First-principles data

Ti2CoBa4O10 (Cmce, orthorhombic) was studied in r²SCAN+U, where its minimum titanium–oxygen bond distance d_min equals 1.81 angstrom, its minimum cobalt–oxygen bond distance d_min equals 1.88 angstrom and its minimum barium–oxygen bond distance d_min equals 2.66 angstrom.

Within DFT (r2SCAN), AuRh2Zr2 (P4/mbm, tetragonal) is found to have a V/N of 17.9 A^3/atom.